crystal & space group & method & result \\
\hline
V2Mn2C3 & R-3m, rhombohedral & r2SCAN & E_f -0.32 eV atom⁻¹ \\
Ag3ScZrTe5 & Cm, monoclinic & r²SCAN+rVV10 & density 6.52 g/cm3; cohesive energy (E_coh) 3.86 eV atom⁻¹ \\